DFT results

interstitial hydrogen in amorphous InGaZnO4 quenched at 270 K/ps, realization no. 7 of the 168-atom cell by HSE06 (relaxed in HSE06) + transition-state theory with r²SCAN prefactors (remark: a learned potential made the glass; the activation energy is too high, to judge by measurements) → log10 of the defect's diffusivity in cm²/s (charge +1, at 100 °C) -18.0, log10 of the defect's diffusivity in cm²/s (charge +1, at 200 °C) -14.3, log10 of the defect's diffusivity in cm²/s (charge +1, at 300 °C) -11.9, log10 of the defect's diffusivity in cm²/s (charge +1, at 400 °C) -10.2